crystal & space group & system & theory & remark & result \\
\hline
ordered Ga0.75Al0.25P & P-43m, no. 215 & Sb_Ga, ordered alloy & r2SCAN with HSE06 band edges & a further charge may be stable & highest stable charge 2 e; lowest stable charge 0.00 e \\
4H-silicon carbide & P63mc, no. 186 & As_Si-Mg_Si, 4H polytype, charge 0, spin 1/2, on the quasi-cubic site of Si and the quasi-cubic site of Si, about C1 symmetry, nucleus: Mg with 4 C at 2.06 to 2.17 Å, part of the defect, 2.17 Å from the atom with the most spin & DD-PBE0 on HSE06 geometries & the isotropic part lacks core polarization & isotropic ²⁵Mg hyperfine coupling a 4.26 MHz; axial ²⁵Mg hyperfine coupling b (A∥ = a + 2b) -3.27 MHz \\